Calculations on GdGa2AlO6 [Cm] with DFT-PBEsol yield a crystallographic density Dx of 5.871 g/cm3, an average distance from each atom to its closest neighbor of 1.872 angstrom, a lattice parameter along the a axis of 12.63 angstrom, a b lattice parameter of 3.194 angstrom, a cell parameter along the c axis of 6.017 angstrom and an angle β between the conventional lattice vectors a and c of 102.0 degrees.

With DFT (LDA), we obtain for Ga4N3As [P3m1] a calculated bandgap of 0.00 eV.

With DFT (LDA), we obtain for 1T-chromium disulfide (under uniaxial strain of -2.4% in the [1-100] direction) a net spin moment of 0.68 μ_B/atom.

With PBEsol+D3(BJ), we obtain for BeO (beryllium oxide) [P4_2/mnm, No. 136] a calculated lowest direct band-gap energy E_dir of 7.235 eV. Experimentally, BeO (P63mc) has a band gap of 10.59 eV (ground-state structure, not zinc-blende; at Γ).

With PBE+D3(BJ), we obtain for HfSiTe [P4/nmm] (-3% uniaxial strain along [110]) a lattice parameter along the a axis of 3.583 angstrom, a cell parameter along the c axis of 9.722 angstrom, a crystallographic density Dx of 8.894 g/cm3, an average distance from each atom to its closest neighbor of 2.703 angstrom, a min. Te–1NN distance of 2.854 angstrom and a longest Te–neighbour distance in the first coordination sphere of 2.919 angstrom. Experimentally, unstrained HfSiTe (P4/nmm) has a = 3.67, c = 9.73 Å and a density of 8.47 g/cm³ (calculated from lattice parameters).

With DFT-HSE06, we obtain for a sheet of CuTe2Cl a calculated bandgap of 1.89 eV.

Calculations on cubic double perovskite cesium silver antimony iodide with DFT-r2SCAN yield a CBM effective mass of 0.20 m_e.

Calculations on Ti2VWSi8 [C222] (-3% biaxial strain in the (001) plane) with DFT-PBE yield a cell volume per atom of 13.0 A^3/atom.

Calculations on ZnCr2O4 (zinc chromite) [I4_1/amd, No. 141] ((001) biaxial strain, ε = +0.75%) with DFT-PBEsol yield a CBM effective mass of 0.88 m_e.

With optB88-vdW, we obtain for Li8ZrO6 [R-3, No. 148] ([11-20]–[1-100] shear strain: +5.4%) a calculated bandgap of 4.96 eV.

Calculations on rutile hafnium oxide with GW (G₀W₀@PBE) yield a calculated bandgap of 5.49 eV. Experimentally, HfO2 (phase not stated) has a band gap of 6.0 eV (gate dielectric).

With PET-OMat-S (machine-learned potential), we obtain for B1 yttrium nitride ((001) biaxial strain, ε = +0.8%) a strain energy Es of 1.950 meV atom⁻¹ and a mean biaxial stress (tension positive) of 2.606 GPa.